crystal; symmetry; case; method; remark; transverse orbital magnetoresistance Δρ/ρ (averaged over three axes, with field times mean free path at 100 T nm) [%]; transverse orbital magnetoresistance Δρ/ρ (averaged over three axes, with field times mean free path at 1000 T nm) [%]; longitudinal orbital magnetoresistance Δρ/ρ (averaged over three axes, with field times mean free path at 100 T nm) [%]; longitudinal orbital magnetoresistance Δρ/ρ (averaged over three axes, with field times mean free path at 1000 T nm) [%]
CoNbSi; Pnma, orthorhombic; structure optimized with r2SCAN, axes chosen so that c > a > b; PBEsol + Boltzmann transport with a constant mean free path; not checked against measurements; 2.4; 80; 1.0; 21